Calculated properties

crystal	space group	system	theory	lowest ω_opt(Γ) (< 0 if imaginary) [cm^-1]
Zn3Au	Pm-3m	-	PBEsol	101.6
Ga6Se5S	Cm	-	MACE-MPA-0+D3(BJ) (machine-learned potential)	57.91
Sn2Ge5Si5	P3m1	-	GFN1-xTB (tight binding)	22.85
Hf3ZrN4	Cmmm	-	MACE-MPA-0 (machine-learned potential)	82.20
TaS2	-	isolated sheet	PET-OMAD-S (machine-learned potential)	237.9
zinc blende GaAs	-	uniaxially strained by +4.5% along [110]	r²SCAN+rVV10	253.1
Nb2SeTe3	P3m1	-	PBE+D3(BJ)	22.32
PbCd2P2	P-4m2	-	PET-MAD-S 1.6 (machine-learned potential)	46.91
zinc blende SiC	-	+3% equibiaxial strain in (001), other strain components zero	PET-OMat-S (machine-learned potential)	722.8
CaCdGeP2	P63mc	-2% uniaxial strain along [11-20]	PBEsol	33.78
Al6P5As	P3m1	-	PET-OMat-S (machine-learned potential)	55.58
hexagonal-diamond Ge	P63/mmc	+2.4% uniaxial deformation along [11-20], cell otherwise fixed	AM05	51.91
Al5GaN6	R32	-	MACE-MPA-0+D3(BJ) (machine-learned potential)	-29.89
TiZrMg2O6	P4/mmm	-	r²SCAN	-296.9
Pt3S2Se4	C2/m	-1.6% (001) biaxial strain	PBE+D3(BJ)	93.56
La2SSe2	P-6m2	+1.2% (10-10) biaxial strain	PET-MAD-S 1.6+D3(BJ) (machine-learned potential)	-73.68